Calculated properties

We ran transition-state theory on r2SCAN-D4//PBE0-D3(BJ) with Lindemann falloff on the gas-phase reaction CH3CH2I → C2H4 + HI (remark: the same calculation in ωB97M-V missed its lab check on main-group rates) and found that its log10(k/s⁻¹) at 300 °C and 100 Pa N2 is -4.6.